Formula	Space group	Case	Method	Remark	Result
monoclinic In₂SSe₂	Cc	-	HSE	-	computed band gap 1.93 eV
triclinic In₂Se₅S	P1	-	r²SCAN+D3(BJ)	without LO-TO splitting	top optical phonon 298 cm⁻¹
tetragonal scheelite bismuth vanadium tetraoxide	-	-	PET-OMAD-S (machine-learned potential)	-	elastic constant C44 46.41 GPa; Poisson's ratio (Hill average) 0.336; longitudinal speed of sound in a polycrystal 5.230 km/s; transverse speed of sound in a polycrystal 2.598 km/s; elastic Debye temperature 373.2 K
orthorhombic HfTaNbC₃	Imm2	-1.5% [100] uniaxial strain	PBEsol+DMFT	-	largest lasting moment of a d shell in the paramagnet 0.095 μB; largest instantaneous moment of a d shell 1.652 μB; mass enhancement of the quasiparticles 1.026
tetragonal Ba₂ZrHfO₆	P4/mmm	-	HSE	-	computed band gap 4.85 eV
orthorhombic Pb₂SeTe	Pmm2	-	rMS-RPBEl	-	volume 33.0 Å³ per atom
zinc-blende beryllium monoxide	-	(110) plane strained biaxially by +2%, remaining dimensions unchanged	Tersoff (force field)	-	energy relative to the unstrained cell 9.711 meV/atom; mean in-plane stress, positive in tension 10.07 GPa
MnCuN	P4/nmm	at 12 GPa	r²SCAN+SOC	-	net moment 1.10 μB per atom
BaSrTe2	P4/mmm	at 3 GPa	HSE	-	computed smallest direct gap 2.202 eV
ScW2B6	P6/mmm	-	PET-OMat-S (machine-learned potential)	-	bulk modulus 261 GPa
Ga2Se2Te	I41md	-0.5% uniaxial strain along [001]	r²SCAN+SOC	-	energy relative to the unstrained cell 0.093 meV/atom; uniaxial stress, positive in tension -0.204 GPa
Ag4Cd2Si2Se7S	Pm	-	AM05	doubtful: it includes the strain energy of another functional's geometry	energy of mixing from Ag2CdSiS4 and Ag2CdSiSe4 in the Pmn21 structure -0.522 meV/atom